Computed values

* MnFe2PdNi2 in P4mm, (110) surface, 5.5 Å film: PBEsol average nearest-neighbour interatomic distance 2.446 Å, film thickness measured between the outermost atomic centers 4.161 Å, shortest nearest-neighbor distance 2.367 Å
* PtPd2Ag6 (100) surface in #12, film thickness 16.9 Å: r2SCAN average nearest-neighbour interatomic distance 2.800 Å, film thickness measured between the outermost atomic centers 15.56 Å, shortest nearest-neighbor distance 2.693 Å
* RbMgSbBr6 (11-20) surface in #149, film thickness 14.1 Å: HSE06 average nearest-neighbour interatomic distance 2.688 Å, film thickness measured between the outermost atomic centers 13.98 Å, shortest nearest-neighbor distance 2.427 Å
* ZrSi2 (zirconium disilicide) in #63, (100) surface, film thickness 9.2 Å: PBEsol average nearest-neighbour interatomic distance 2.524 Å, film thickness measured between the outermost atomic centers 7.671 Å, shortest nearest-neighbor distance 2.344 Å
* BaAg2HfSe4 in I222, (001) surface, 12.8 Å film: r2SCAN average nearest-neighbour interatomic distance 2.636 Å, film thickness measured between the outermost atomic centers 11.55 Å, shortest nearest-neighbor distance 2.502 Å
* Ta4Rh5, (100) thin film, slab thickness ca. 8 Å, Miller indices {110} in the underlying cubic lattice, Cu substitution at the outermost Rh positions: PBEsol average nearest-neighbour interatomic distance 2.624 Å, vertical distance between the top and bottom atoms 6.596 Å, separation between a replacement atom and the closest atom in the rest of the thin film 2.604 Å
* LaSc5Al4 (101) surface in #123, film thickness 13.2 Å: r2SCAN average nearest-neighbour interatomic distance 2.934 Å, film thickness measured between the outermost atomic centers 12.13 Å, shortest nearest-neighbor distance 2.827 Å
* BaPt in P63/mmc, (11-20) surface, 7.5 Å film: r2SCAN average nearest-neighbour interatomic distance 2.899 Å, film thickness measured between the outermost atomic centers 5.078 Å, shortest nearest-neighbor distance 2.731 Å
* ScZr2Au6 (010) surface in #12, film thickness 15.3 Å: r2SCAN average nearest-neighbour interatomic distance 2.871 Å, film thickness measured between the outermost atomic centers 12.81 Å, shortest nearest-neighbor distance 2.856 Å
* Sc5PSe4 (100) surface in #87, film thickness 8.5 Å: r2SCAN average nearest-neighbour interatomic distance 2.579 Å, film thickness measured between the outermost atomic centers 7.995 Å, shortest nearest-neighbor distance 2.511 Å
* ThFe2Ge2 in I4/mmm, (101) surface, 7.5 Å film: r2SCAN (remark: doubtful: the cells may be in different spin or electronic states, so their differences needn't come from the stated change) average nearest-neighbour interatomic distance 2.342 Å, film thickness measured between the outermost atomic centers 6.784 Å, shortest nearest-neighbor distance 2.251 Å
* ScAuAg, (110) film, about 7 Å thick, with Pd for the outermost Ag: PBEsol average nearest-neighbour interatomic distance 2.760 Å, vertical distance between the top and bottom atoms 5.033 Å, separation between a replacement atom and the closest atom in the rest of the thin film 2.666 Å
* RbNa2Bi (110) surface in #225, film thickness 16.9 Å: HSE06 average nearest-neighbour interatomic distance 3.316 Å, film thickness measured between the outermost atomic centers 17.68 Å, shortest nearest-neighbor distance 3.155 Å
* RbVCl6 (010) surface in #12, film thickness 13.8 Å: r2SCAN average nearest-neighbour interatomic distance 2.402 Å, film thickness measured between the outermost atomic centers 13.89 Å, shortest nearest-neighbor distance 2.231 Å
* AlBAs2 in R3m, (11-20) surface, 7.3 Å film: r2SCAN average nearest-neighbour interatomic distance 2.181 Å, film thickness measured between the outermost atomic centers 6.681 Å, shortest nearest-neighbor distance 2.014 Å
* PdGa3, (100) thin film, thickness ≈ 8 Å, Cd substituted for the outermost Ga: PBEsol average nearest-neighbour interatomic distance 2.575 Å, vertical distance between the top and bottom atoms 7.283 Å, separation between a replacement atom and the closest atom in the rest of the thin film 2.721 Å